First-principles data

BaSr2O3 in Immm | DFT (r2SCAN) | electron band mass 0.62 m₀
Na<sub>2</sub>La<sub>2</sub>SSe<sub>3</sub> in P3m1, no. 156 | vdW-DF-cx | electron band mass 0.61 m₀
BeCd<sub>2</sub>S<sub>2</sub>Se in I-4m2, no. 119 | DFT-PBEsol | electron band mass 0.15 m₀
lithium barium tin oxide Li<sub>2</sub>BaSnO<sub>4</sub> in I-42m, no. 121 | DFT-PBEsol | electron band mass 0.44 m₀
magnesium copper phosphide MgCuP in P4/nmm, no. 129 | hybrid DFT (HSE06) | electron band mass 0.41 m₀
MoN<sub>2</sub>F<sub>4</sub> in P-1, no. 2 | r2SCAN+rVV10 (remark: doubtful) | electron band mass 6.15 m₀
Al3BP3N in Pmm2 | DFT (LDA) (remark: doubtful) | electron band mass 0.59 m₀
CuGaTeS in Cc | DFT-PBEsol | electron band mass 0.08 m₀
ScWN3 in Pm | EV93 | electron band mass 0.27 m₀
RbAgH<sub>2</sub>Br<sub>4</sub> in I222, no. 23 | r2SCAN+D3(BJ) | electron band mass 0.38 m₀
NaHgSbS<sub>4</sub> in I-4, no. 82 | r2SCAN+SOC | electron band mass 0.43 m₀
K<sub>2</sub>Li<sub>2</sub>SeTe in P4mm, no. 99 | DFT-PBEsol | electron band mass 0.26 m₀
SrCaMgTe3 in C2/c | DFT (r2SCAN) (remark: doubtful) | electron band mass 0.37 m₀
CuAgHgGeS<sub>4</sub> in I-4, no. 82 | hybrid DFT (HSE06) | electron band mass 0.15 m₀
Au<sub>3</sub>TeSe<sub>3</sub>Br in R3m, no. 160 | SCAN (remark: doubtful) | electron band mass 0.19 m₀
cerium tin oxide Ce<sub>3</sub>SnO<sub>8</sub> in Pm-3m, no. 221 | DFT (r2SCAN) | electron band mass 0.45 m₀